[LDA] tetragonal Ba2SH2 (I4/mmm): CBM effective mass = 0.48 m_0
[HSE06+D3(BJ)] rhombohedral C4Cl3CoO4Ge (R3), at 2 GPa: CBM effective mass = 1.79 m_0
[AM05] Hf3Si3N8 (R3): CBM effective mass = 1.01 m_0
[LDA] AgAlSiO4 (I-4): CBM effective mass = 0.44 m_0
[HSE06] trigonal MgZn2SeTe2 (P3m1): CBM effective mass = 0.15 m_0
[LMBJ] orthorhombic SnZrO3 (Amm2), (010) in-plane biaxial strain of -0.5%: CBM effective mass = 0.42 m_0
[r2SCAN] tetragonal LiSr2AgO4 (P4/mmm): CBM effective mass = 1.09 m_0
[HSE06] monoclinic germanium dioxide (P21): CBM effective mass = 0.47 m_0